DFT results

crystal	space group	case	functional	result
AsGa3Ge2Se3	P2_1	-	r2SCANh	magnetic moment 0.00 Bohr magnetons per atom
YSiS	P3m1	wavelength: 633, thickness: 10	r2SCAN	minimum ħω_p over polarizations 0.31 eV; ωp,mid/ωp,max (principal values) 1; energy width ΔE of the transparent range above the lowest plasmon resonance 0.00 eV; spectral reflectance at 633 nm 27 %; negative of the ratio of the real to the imaginary part of the permittivity at 633 nm 0.28; L* value 43
La2Te3Y	P-62m	-	r2SCAN	enthalpy of formation -1.67 eV/atom
OSi3Y	P-3m1	-	HSE06	calculated min. direct gap 1.58 eV
O4Sc2Y	Cmcm	-	PBEsol	average volume per atom 11.6 Å³/atom
RuTeTi	F-43m	-	r2SCAN	r2SCAN-calculated ε_inf 17.11
FeKO4Pt	P-1	-	r2SCAN+U	crystal density 5.78 g/cm3; energy above the convex hull of competing phases -21 meV atom⁻¹
(010)-oriented S4Tm3 surface	Cmmm	-	r2SCAN	E_vac − EF 3.53 eV
RbTaN2	Pna21	temperature: 300	r2SCAN	c-axis κ_lat at room temperature from first-principles Boltzmann transport (r²SCAN) 1.57 W/(m K)
Cs2CdSe16	P-4b2	temperature: 300	Boltzmann equation in PET-MAD, on a structure that the potential relaxed and DFT didn't	MLIP-BTE average phonon linewidth normalized by frequency at room temperature 24.75 %
P4Ru	P4_12_12	temperature: 300	r2SCAN	c-axis κ_lat at room temperature from first-principles Boltzmann transport (r²SCAN) 15.14 W/(m K)
Cu5LiS8V2	P-42m	-	HSE06	average volume per atom 21.2 Å³/atom